r2SCAN+rVV10 gives NbRbS$_{3}$ (Cmc2$_{1}$) an atomic volume of 26.6 Å3/atom.